α-cristobalite SiO2(101) with 4.9 Q³ silanols/nm², surface O atom (bonded to Si, and to Hf of the adsorbate; 0.3 Å below the adsorbate-free surface's top heavy atom) beside the adsorbed product of the step O-HfCl3* + H2O2 → O-HfCl2(OOH)* + HCl (earlier: HfCl4 binds at O-H and loses Cl as HCl), coverage 0.61 × 10¹⁴ cm⁻² | r2SCAN+rVV10 (remark: the product may have lower forms) | length of the O–Si bond: 1.62 Å | r(O_surf–Hf_ads): 1.93 Å